DFT results

[LAK] ordered Al1.5Ga2.5C3 (Pm): strong-absorption onset (α = 10 μm⁻¹) = 3.365 eV, reflectivity R(λ = 589 nm) = 25.66 %, 589 nm refractive index = 3.054, extinction coefficient at 589 nm = 0.010, 193 nm refractive index = 2.405, extinction coefficient at 193 nm = 2.003
[r2SCAN+D3(BJ)] PbCdBr2I2 (C2/m), sheet, 4 layers: EA = 3.68 eV
[rMS-RPBEl] ScZrSnC (P-6m2), N on the C site, 1 in 8: electronic DOS in a window of about ±0.4 eV centered on the Fermi energy = 0.335 states/eV per atom
[DFT (PBEsol)] Nb8Cu3NiAl12 (R-3m): E_form = -0.44 eV/atom
[MACE-MPA-0 (machine-learned potential)] Mg2Y4MnCrB2 (I4/mmm): ΘD (elastic) = 315.8 K
[HSE06 hybrid DFT] Pt2Al3 (P-3m1), vanadium on the Al site (11-fold site), 1 in 27: electronic DOS in a window of about ±0.4 eV centered on the Fermi energy = 0.176 states/eV per atom, spin polarization ratio near the Fermi energy = 3.07 %, cell spin magnetic moment = 2.226 Bohr magnetons, highest spin moment of any atom = 2.025 Bohr magnetons
[r2SCAN+rVV10] Ir2PtNiAl4 (P4mm), Zn on the Ir site (8-fold site), 1 in 8: electronic DOS in a window of about ±0.4 eV centered on the Fermi energy = 0.287 states/eV per atom
[DFT (PBEsol)] Si5C (P-3m1): electronic DOS in a window of about ±0.4 eV centered on the Fermi energy = 0.146 states/eV per atom
[PET-OMat-S (machine-learned potential)] IrRh4 (R-3m), Co substituting for Rh (next to 3 Ir and 9 Rh), 1 in 28: substitution energy = 0.22 eV
[BLYP] CaAg4Zn2 (I4/mmm): electronic DOS in a window of about ±0.2 eV centered on the Fermi energy = 0.340 states/eV per atom
[HSE06 hybrid DFT] rock-salt InAs: electronic DOS in a window of about ±0.2 eV centered on the Fermi energy = 0.494 states/eV per atom, ⟨vF⟩ = 8.721 10⁵ m/s
[DFT-LDA] VGe2 (P6222), (11-20) face, 8.7 Å film (remark: doubtful: it includes the strain energy of another functional's geometry): surface energy per unit area = 1.59 J/m^2